DFT results

non-crystalline InGaZnO<sub>4</sub> formed by cooling at 270 kelvin per picosecond, In atom (neighbours O at 2.06, 2.09, 2.13, 2.15 and 2.25 Å; nearest metal Ga at 3.01 Å), defect-free, quenched sample 5 by HSE06 ΔSCF on r²SCAN geometries (remark: not checked against measurements; a learned potential made the glass) → In 3d chemical shift in binding energy, referenced to the average of all In sites in the defect-free film 0.08 eV